First-principles data

Crystal; Symmetry; Theory; Mass enhancement m*/m from DFT+DMFT; γ_DMFT per f.u. [mJ/(mol K²)]; Largest instantaneous local magnetic moment along one axis from DMFT [μB]; Largest long-lived local moment along one axis in paramagnetic DMFT [μB]; Computed energy gap of the paramagnetic state from dynamical mean-field theory [eV]
tetragonal Mg₂Ru₂O₇; I4₁22, #98; PBEsol+DMFT at 600 K, paramagnetic; 1.82; 31.4; 1.89; 0.85; 0.0